Calculated properties

r2SCAN+rVV10 run on rhombohedral Ba2NiIr [R3m, no. 160] finished: Drude plasma frequency = 2.23 eV, rms Fermi velocity ⟨v_F²⟩^(1/2) = 4.36 ×10⁵ m/s, bulk resistivity × electron mean free path = 45.3 ×10⁻¹⁶ Ω m², smallest intraband plasma frequency = 1.52 eV, largest principal value of ωp = 2.51 eV, resistivity–mean free path product along the best axis = 34.7 ×10⁻¹⁶ Ω m²
r²SCAN run on monoclinic La4RhPtAu2 [P2/m, no. 10] finished: Drude plasma frequency = 3.70 eV, rms Fermi velocity ⟨v_F²⟩^(1/2) = 5.17 ×10⁵ m/s, bulk resistivity × electron mean free path = 19.9 ×10⁻¹⁶ Ω m², smallest intraband plasma frequency = 3.42 eV, largest principal value of ωp = 4.08 eV, resistivity–mean free path product along the best axis = 16.6 ×10⁻¹⁶ Ω m²
r²SCAN run on monoclinic Ba3Sr2Au3 [Cm, no. 8] finished: Drude plasma frequency = 1.92 eV, rms Fermi velocity ⟨v_F²⟩^(1/2) = 2.92 ×10⁵ m/s, bulk resistivity × electron mean free path = 40.7 ×10⁻¹⁶ Ω m², smallest intraband plasma frequency = 1.23 eV, largest principal value of ωp = 2.67 eV, resistivity–mean free path product along the best axis = 21.9 ×10⁻¹⁶ Ω m²
r²SCAN run on orthorhombic Sc3IrGe3 [Pnma, no. 62] finished: Drude plasma frequency = 1.49 eV, rms Fermi velocity ⟨v_F²⟩^(1/2) = 1.75 ×10⁵ m/s, bulk resistivity × electron mean free path = 46.0 ×10⁻¹⁶ Ω m², smallest intraband plasma frequency = 1.29 eV, largest principal value of ωp = 1.58 eV, resistivity–mean free path product along the best axis = 39.6 ×10⁻¹⁶ Ω m²
r²SCAN run on orthorhombic BaCu5Al2 [Immm, no. 71] finished: Drude plasma frequency = 5.22 eV, rms Fermi velocity ⟨v_F²⟩^(1/2) = 6.17 ×10⁵ m/s, bulk resistivity × electron mean free path = 12.1 ×10⁻¹⁶ Ω m², smallest intraband plasma frequency = 4.02 eV, largest principal value of ωp = 6.13 eV, resistivity–mean free path product along the best axis = 8.87 ×10⁻¹⁶ Ω m²
r²SCAN run on Pu2RuPb [P4/mmm] finished: Drude plasma frequency = 2.18 eV, rms Fermi velocity ⟨v_F²⟩^(1/2) = 2.25 ×10⁵ m/s, bulk resistivity × electron mean free path = 27.2 ×10⁻¹⁶ Ω m², smallest intraband plasma frequency = 1.70 eV, largest principal value of ωp = 2.39 eV, resistivity–mean free path product along the best axis = 23.0 ×10⁻¹⁶ Ω m²
r²SCAN run on orthorhombic YScZn4 [Immm, no. 71] finished: Drude plasma frequency = 4.96 eV, rms Fermi velocity ⟨v_F²⟩^(1/2) = 5.56 ×10⁵ m/s, bulk resistivity × electron mean free path = 11.7 ×10⁻¹⁶ Ω m², smallest intraband plasma frequency = 4.41 eV, largest principal value of ωp = 5.70 eV, resistivity–mean free path product along the best axis = 8.18 ×10⁻¹⁶ Ω m²
r2SCAN+rVV10 run on orthorhombic La3SiTe2 [Immm, no. 71] finished: Drude plasma frequency = 3.23 eV, rms Fermi velocity ⟨v_F²⟩^(1/2) = 5.94 ×10⁵ m/s, bulk resistivity × electron mean free path = 28.5 ×10⁻¹⁶ Ω m², smallest intraband plasma frequency = 3.01 eV, largest principal value of ωp = 3.48 eV, resistivity–mean free path product along the best axis = 25.3 ×10⁻¹⁶ Ω m²
r²SCAN run on CuNiCoSe4 [Imma] finished: Drude plasma frequency = 2.39 eV, rms Fermi velocity ⟨v_F²⟩^(1/2) = 3.33 ×10⁵ m/s, bulk resistivity × electron mean free path = 29.6 ×10⁻¹⁶ Ω m², smallest intraband plasma frequency = 2.20 eV, largest principal value of ωp = 2.62 eV, resistivity–mean free path product along the best axis = 24.8 ×10⁻¹⁶ Ω m²
r²SCAN run on orthorhombic Sc5Ga2Te2 [Cmce, no. 64] finished: Drude plasma frequency = 1.48 eV, rms Fermi velocity ⟨v_F²⟩^(1/2) = 2.16 ×10⁵ m/s, bulk resistivity × electron mean free path = 51.8 ×10⁻¹⁶ Ω m², smallest intraband plasma frequency = 1.38 eV, largest principal value of ωp = 1.57 eV, resistivity–mean free path product along the best axis = 46.6 ×10⁻¹⁶ Ω m²
r²SCAN run on rhombohedral HfV6Sn4 [R-3m, no. 166] finished: Drude plasma frequency = 2.20 eV, rms Fermi velocity ⟨v_F²⟩^(1/2) = 2.75 ×10⁵ m/s, bulk resistivity × electron mean free path = 30.0 ×10⁻¹⁶ Ω m², smallest intraband plasma frequency = 1.57 eV, largest principal value of ωp = 2.45 eV, resistivity–mean free path product along the best axis = 24.7 ×10⁻¹⁶ Ω m²
r²SCAN run on orthorhombic Y2PtZn3 [Pmm2, no. 25] finished: Drude plasma frequency = 4.45 eV, rms Fermi velocity ⟨v_F²⟩^(1/2) = 5.26 ×10⁵ m/s, bulk resistivity × electron mean free path = 13.7 ×10⁻¹⁶ Ω m², smallest intraband plasma frequency = 4.08 eV, largest principal value of ωp = 5.00 eV, resistivity–mean free path product along the best axis = 10.9 ×10⁻¹⁶ Ω m²
r²SCAN run on hexagonal RhPdSn [P63/mmc, no. 194] finished: Drude plasma frequency = 4.80 eV, rms Fermi velocity ⟨v_F²⟩^(1/2) = 6.38 ×10⁵ m/s, bulk resistivity × electron mean free path = 14.1 ×10⁻¹⁶ Ω m², smallest intraband plasma frequency = 3.48 eV, largest principal value of ωp = 5.34 eV, resistivity–mean free path product along the best axis = 11.6 ×10⁻¹⁶ Ω m²
r²SCAN run on rhombohedral BaCu3S3 [R-3, no. 148] finished: Drude plasma frequency = 2.13 eV, rms Fermi velocity ⟨v_F²⟩^(1/2) = 2.42 ×10⁵ m/s, bulk resistivity × electron mean free path = 28.3 ×10⁻¹⁶ Ω m², smallest intraband plasma frequency = 1.06 eV, largest principal value of ωp = 2.50 eV, resistivity–mean free path product along the best axis = 20.8 ×10⁻¹⁶ Ω m²
r²SCAN run on FrZn3F9 [P6/mmm] finished: Drude plasma frequency = 2.63 eV, rms Fermi velocity ⟨v_F²⟩^(1/2) = 3.19 ×10⁵ m/s, bulk resistivity × electron mean free path = 23.2 ×10⁻¹⁶ Ω m², smallest intraband plasma frequency = 2.39 eV, largest principal value of ωp = 3.05 eV, resistivity–mean free path product along the best axis = 17.3 ×10⁻¹⁶ Ω m²
r²SCAN run on Y3Ni3Ge [C2/m] finished: Drude plasma frequency = 2.84 eV, rms Fermi velocity ⟨v_F²⟩^(1/2) = 3.00 ×10⁵ m/s, bulk resistivity × electron mean free path = 19.6 ×10⁻¹⁶ Ω m², smallest intraband plasma frequency = 1.89 eV, largest principal value of ωp = 3.78 eV, resistivity–mean free path product along the best axis = 11.5 ×10⁻¹⁶ Ω m²
r2SCAN+rVV10 run on rhombohedral SrLaTe2 [R-3m, no. 166] finished: Drude plasma frequency = 3.49 eV, rms Fermi velocity ⟨v_F²⟩^(1/2) = 5.76 ×10⁵ m/s, bulk resistivity × electron mean free path = 24.2 ×10⁻¹⁶ Ω m², smallest intraband plasma frequency = 3.11 eV, largest principal value of ωp = 3.66 eV, resistivity–mean free path product along the best axis = 22.3 ×10⁻¹⁶ Ω m²
r²SCAN run on tetragonal Sc2Pt2Zn [P4/mbm, no. 127] finished: Drude plasma frequency = 4.37 eV, rms Fermi velocity ⟨v_F²⟩^(1/2) = 4.37 ×10⁵ m/s, bulk resistivity × electron mean free path = 12.9 ×10⁻¹⁶ Ω m², smallest intraband plasma frequency = 3.59 eV, largest principal value of ωp = 4.71 eV, resistivity–mean free path product along the best axis = 11.8 ×10⁻¹⁶ Ω m²
r²SCAN run on tetragonal Fe4Ni15Sn [P4/mmm, no. 123] finished: Drude plasma frequency = 4.67 eV, rms Fermi velocity ⟨v_F²⟩^(1/2) = 4.16 ×10⁵ m/s, bulk resistivity × electron mean free path = 13.3 ×10⁻¹⁶ Ω m², smallest intraband plasma frequency = 3.96 eV, largest principal value of ωp = 4.98 eV, resistivity–mean free path product along the best axis = 11.4 ×10⁻¹⁶ Ω m²
r²SCAN run on hexagonal ZnGa15 [P-6m2, no. 187] finished: Drude plasma frequency = 8.50 eV, rms Fermi velocity ⟨v_F²⟩^(1/2) = 11.4 ×10⁵ m/s, bulk resistivity × electron mean free path = 8.25 ×10⁻¹⁶ Ω m², smallest intraband plasma frequency = 8.10 eV, largest principal value of ωp = 9.25 eV, resistivity–mean free path product along the best axis = 7.28 ×10⁻¹⁶ Ω m²
r²SCAN run on Sc3MgN [Pm] finished: Drude plasma frequency = 2.12 eV, rms Fermi velocity ⟨v_F²⟩^(1/2) = 2.30 ×10⁵ m/s, bulk resistivity × electron mean free path = 26.7 ×10⁻¹⁶ Ω m², smallest intraband plasma frequency = 1.40 eV, largest principal value of ωp = 2.57 eV, resistivity–mean free path product along the best axis = 19.4 ×10⁻¹⁶ Ω m²
r²SCAN run on orthorhombic Sc2HfRh3Ge3 [Amm2, no. 38] finished: Drude plasma frequency = 3.89 eV, rms Fermi velocity ⟨v_F²⟩^(1/2) = 4.57 ×10⁵ m/s, bulk resistivity × electron mean free path = 15.7 ×10⁻¹⁶ Ω m², smallest intraband plasma frequency = 1.84 eV, largest principal value of ωp = 6.10 eV, resistivity–mean free path product along the best axis = 6.82 ×10⁻¹⁶ Ω m²
r²SCAN run on tetragonal TiFeRh4Zn2 [P4/mmm, no. 123] finished: Drude plasma frequency = 3.20 eV, rms Fermi velocity ⟨v_F²⟩^(1/2) = 5.59 ×10⁵ m/s, bulk resistivity × electron mean free path = 28.1 ×10⁻¹⁶ Ω m², smallest intraband plasma frequency = 2.86 eV, largest principal value of ωp = 3.36 eV, resistivity–mean free path product along the best axis = 25.7 ×10⁻¹⁶ Ω m²
r²SCAN run on CuAu2Al2 [Pmmn] finished: Drude plasma frequency = 7.20 eV, rms Fermi velocity ⟨v_F²⟩^(1/2) = 10.4 ×10⁵ m/s, bulk resistivity × electron mean free path = 10.2 ×10⁻¹⁶ Ω m², smallest intraband plasma frequency = 6.20 eV, largest principal value of ωp = 7.72 eV, resistivity–mean free path product along the best axis = 9.00 ×10⁻¹⁶ Ω m²